{"formula": "otherwise Cl-covered Ge(001)-2×1", "case": "reaction C2H2(g) → C2H2* (addition to dangling bonds; one C atom bonds to each site) at the two atoms of one dimer (bare Ge and bare Ge), 2.56 nm² cell", "xc": "r2SCAN+rVV10", "remark": "not checked against measurements", "adsorption energy before reaction (negative if bound) [eV]": -0.89, "reaction energy (from the separated reactants to the product) [eV]": -2.25}
{"formula": "SiO2 (amorphous, OH surface density 4.1/nm²)", "case": "etch step (*O)3SiF + Cl2(g) → (*O)2SiClF + *OCl (Cl2 breaking the Si-O back bond), at the silicon atom that originally has one 1.59 Å Si-F bond and 1.60, 1.63 and 1.63 Å Si-O bonds, losing the 1.63 Å bond, 1.45 nm² per cell", "xc": "HSE06-D3(BJ)//r2SCAN+rVV10 with a ωB97M-V cluster correction", "remark": "not checked against measurements; one patch of a glass that a learned potential made; one site of one small amorphous model; the reference surface relaxed to a lower form; the surface is metastable, as it has a lower form", "adsorption energy before reaction (negative if bound) [eV]": -0.44, "reaction energy (from the separated reactants to the product) [eV]": 0.45}
{"formula": "β-Si3N4(0001) with NH2 and NH coverages of 6.0 and 6.0 nm⁻²", "case": "etch step (*N)Si(OH)3 + H2O(g) → *NH + Si(OH)4(g) (H2O breaking the last Si-N back bond, with a neighbouring group of the surface as the proton's relay; once the site has reacted with 2 H2O), simulation box with 1.50 nm² in-plane area", "xc": "HSE06-D3(BJ)//r2SCAN+rVV10 with a ωB97M-V cluster correction", "remark": "not checked against measurements", "adsorption energy before reaction (negative if bound) [eV]": -0.55, "reaction energy (from the separated reactants to the separated products) [eV]": -0.03, "reaction energy (from the separated reactants to the adsorbed products, before desorption) [eV]": -1.16, "desorption energy of the gaseous product [eV]": 1.14}
{"formula": "clean Si(111)-(2×2) with adatoms", "case": "reaction Si4H10(g) → Si2H5* + Si2H5* (dissociative adsorption; Si2H5 goes to the Si rest atom and Si2H5 to the Si adatom) at an adatom and the nearest rest atom (bare Si and bare Si), slab model with a 1.54 nm² lateral cell", "xc": "rev-vdW-DF2//r2SCAN+rVV10", "remark": "not checked against measurements", "adsorption energy before reaction (negative if bound) [eV]": -0.56, "reaction energy (from the separated reactants to the product) [eV]": -2.23}
{"formula": "hydroxylated monoclinic HfO2(-111) with 2.3 terminal and 2.3 bridging OH/nm²", "case": "reaction O-Zr(NMe2)3* + H2O → O-Zr(NMe2)2(OH)* + HNMe2 (co-reactant's ligand exchange; following O-H* + Zr(NMe2)4 → O-Zr(NMe2)3* + HNMe2; the grafted Zr is bonded to two O of the surface), slab model with a 1.31 nm² lateral cell", "xc": "r2SCAN+rVV10", "remark": "not checked against measurements", "adsorption energy before reaction (negative if bound) [eV]": -1.36, "reaction energy (from the separated reactants to the separated products) [eV]": -0.71, "reaction energy (from the separated reactants to the adsorbed products, before desorption) [eV]": -1.22, "desorption energy of the gaseous product [eV]": 0.52}